First-principles data

A sheet of Sn3Se2S4 in P-1 (1 layer) was studied in PBEsol+D3 (remark: doubtful), where its electron effective mass equals 0.34 m_e.